Computed values

## RuCoNi2 (No. 9), -1.2% uniaxial strain along [100]
DFT-PBE results
average volume per atom: 11.7 Å³ per atom

## CdMnSeTe (No. 160), spins alternating (0001) planes
DFT-PBEsol results
average volume per atom: 28.9 Å³ per atom

## NbW2MoSe8 (No. 156)
GFN1-xTB (tight binding) results
average volume per atom: 18.8 Å³ per atom

## AlBNAs (No. 187)
PET-MAD-S 1.6+D3(BJ) (machine-learned potential) results
average volume per atom: 15.9 Å³ per atom